Compound & Space group & Functional & Shear modulus G [GPa] & E [GPa] \\
\hline
BaFe$_2$P$_2$ & I4/mmm & DFT (r2SCAN) & 46.1 & 111 \\